Simulation summary

- bare (111)-oriented iridium surface, C atom (bonded to O and S, and to Ir of the surface) of intact adsorbed COS, θ = 0.98 nm⁻²: r2SCAN ΔSCF on r2SCAN+rVV10 geometries (remark: its lab check passed, but had no case like this; at best metastable, as a reacted form is lower) C 1s BE (vs. EF, one-point calibration to experiment) 286.42 eV
- Ru(0001) fully covered with fcc-site H, C atom (bonded to 3 H and N; one of 8 alike) of intact adsorbed Hf(NMe2)4, θ = 0.99 nm⁻²: PBEsol ΔSCF on r2SCAN+rVV10 geometries (remark: its lab check passed, but had no case like this; partly dissociated, with a bond stretched by over 18%; a bond of the surface opens) C 1s BE (vs. EF, one-point calibration to experiment) 285.27 eV
- bare (110)-oriented molybdenum surface, C atom (bonded to H, 2 C and Mo, and to Mo of the surface; C-C 1.44 to 1.48 Å, C-Mo 2.40 Å, C-surface Mo 2.55 Å; one of 2 alike) of intact adsorbed Mo(C6H6)2, θ = 0.89 nm⁻²: r2SCAN ΔSCF on r2SCAN+rVV10 geometries (remark: its lab check passed, but had no case like this; partly dissociated, with a bond stretched by over 18%; at best metastable, as a reacted form is lower) C 1s BE (vs. EF, one-point calibration to experiment) 284.44 eV
- α-cristobalite SiO2(101) with 2.4 OSiMe3 and 2.4 OH per nm², C atom (bonded to 3 H and Al; one of 2 alike) of intact adsorbed AlMe2(OiPr), coverage 0.61 per nm²: PBEsol ΔSCF on r2SCAN+rVV10 geometries (remark: its lab check passed, but had no case like this; one of several forms of this termination) C 1s core-level binding energy (CLBE, from the surface's pre-adsorption vacuum level, aligned to one measured peak) 287.52 eV
- Si(100)-p(2×2) (clean, buckled dimers), C atom (in CH3Zn; bonded to 3 H and Zn) of reacted ZnMe2 (split into CH3Zn (on Si) and CH3 (on Si)), θ = 0.85 nm⁻²: HSE06 ΔSCF on r2SCAN+rVV10 geometries (remark: its lab check passed, but had no case like this; other products may be lower) C 1s core-level binding energy (CLBE, from the surface's pre-adsorption vacuum level, aligned to one measured peak) 288.51 eV
- pristine monoclinic HfO2(-111), C atom (in C4H10N; bonded to 3 H and C; one of 3 alike) of reacted SiH2(NHtBu)2 (split into C4H12NSi (on Hf and O) and C4H10N (on Hf)), θ = 0.76 nm⁻²: PBEsol ΔSCF on r2SCAN+rVV10 geometries (remark: its lab check passed, but had no case like this; other products may be lower) C 1s core-level binding energy (CLBE, from the surface's pre-adsorption vacuum level, aligned to one measured peak) 289.96 eV
- bare α-Al2O3 (0001) substrate, C atom (in CH3; bonded to 3 H, and to Al of the surface) of reacted SiMe3F (split into C2H6FSi (on Al and O) and CH3 (on Al)), θ = 0.73 nm⁻²: HSE06 ΔSCF on r2SCAN+rVV10 geometries (remark: its lab check passed, but had no case like this; other products may be lower) C 1s core-level binding energy (CLBE, from the surface's pre-adsorption vacuum level, aligned to one measured peak) 288.24 eV